Simulation summary

Calculations on a Sb dopant on a Te site (Sb_Te) (site 1 of 4) in In8Te4Se3S (#156) (1 in 12) with r²SCAN+D3(BJ)-ATM (remark: doubtful) yield a net spin moment of the cell of 0.333 μB and a largest spin moment on one atom of 0.047 μB. Calculations on a neutral Nb vacancy in Ba2GaNbO6 (P4/mmm) (40-atom cell, from the pure elements) with MACE-MPA-0 (machine-learned potential) yield a formation energy of 13.53 eV.